Simulation summary

When CdSc2SnO6 in P-3m1 is calculated with r2SCAN+D3(BJ), the formation energy per atom is -2.58 eV per atom. When ZrPtS4 in P2/m is calculated with vdW-DF-C09 (remark: doubtful: it includes the strain energy of another functional's geometry), the formation energy per atom is -1.13 eV per atom. We ran revPBE on Mo2WSe9 in P-3m1 (remark: doubtful: it includes the strain energy of another functional's geometry) and found that its formation energy per atom is 0.23 eV per atom. When MnFePtCo in P4mm is calculated with DFT (PBEsol) (remark: doubtful), the formation energy per atom is -0.07 eV per atom.